| crystal | space group | method | total magnetic moment per atom [μB per atom] |
|---|---|---|---|
| tetragonal Hf5BeTe2 | I4/mcm | r²SCAN+rVV10 | 0.0 |
| orthorhombic Gd2LuSi2H4 | Cmmm | DFT (r2SCAN) | 0.0 |
| tetragonal Gd2ScAs2 | P4/mbm | DFT-PBE | 0.0 |
| tetragonal MgTa3C4 | I4/mmm | DFT-PBEsol | 0.0 |
| triclinic TiCl3 | P-1 | r²SCAN+rVV10 | 0.1 |
| monoclinic SrMo2O7 | P2/c | DFT (r2SCAN) | 0.0 |
| orthorhombic SiC | Pbam | DFT (r2SCAN) | 0.0 |
| tetragonal ZnMn2O3 | P-4m2 | DFT (r2SCAN) | 0.0 |
| rhombohedral Ge2As | R-3m | rev-vdW-DF2 | 0.0 |
| triclinic Zr2Mo2I5Cl9 | P1 | r²SCAN+U | 0.0 |
| tetragonal Ca4LaSbTe4 | I4/m | DFT (r2SCAN) | 0.0 |
| orthorhombic OsP4 | C2221 | DFT (r2SCAN) | 0.0 |
| monoclinic SrSiO2Se | Cm | r²SCAN+rVV10 | 0.0 |
| rhombohedral H2Si2O3 | R-3 | r²SCAN+rVV10 | 0.0 |
| trigonal CaSiBH | P3m1 | DFT-PBE | 0.0 |
| K3P7 | P31m | DFT (r2SCAN) | 0.0 |